First-principles data

Pca2_1 HfO2 (011) slab in vacuum (8 cation layers), polarization along c, per 37 Å² cell: 3 H2O on each side, 1 H⁺ removed from the positive side and added to the negative side
functional: PBEsol on r²SCAN+rVV10 geometries
remark: not checked against measurements; the bare film is only metastable
reaction energy ΔE_rxn for H2O uptake (per cell, bare-film reference, negative if downhill): -9.269 eV

Pca2_1 Hf0.5Zr0.5O2 (011) slab in vacuum (4 cation layers), P_s along c, interleaved Hf and Zr atomic layers, H⁺(ads) on the negative surface and OH⁻(ads) on the positive, 1 each per 37 Å² cell
functional: one-shot HSE06 on r²SCAN+rVV10 orbitals and geometries
remark: not checked against measurements; the bare film is only metastable
energy of reaction of the pristine film with H2O, per charge pair formed on its faces (negative if exothermic): -3.103 eV

substrate-free ZrO2 film 6 cation layers thick, cut parallel to the (100) plane of the antipolar Pbca crystal, indexed using lattice constants 10.1 × 5.3 × 5.1 Å, double-sided O adsorption as peroxo species, +2 O per face per lateral cell of 27 Å²
functional: LDA on r²SCAN+rVV10 geometries
remark: not checked against measurements; the bare film is only metastable
energy of the peroxide-bearing film minus that of the bare film and the O2 consumed, per added O: -0.224 eV